DFT-LDA gives trigonal Co$_6$Ge$_2$MgSi$_4$ in P3m1 (remark: doubtful: it includes the strain energy of another functional's geometry) an energy of mixing from MgCo6Ge6 and MgCo6Si6 in the P6/mmm structure of 1.318 meV/atom.
RPBE gives hexagonal Co$_6$GeMgSi$_5$ in P$\bar{6}$m2 (remark: doubtful: it includes the strain energy of another functional's geometry) an energy of mixing from MgCo6Ge6 and MgCo6Si6 in the P6/mmm structure of 14.02 meV/atom.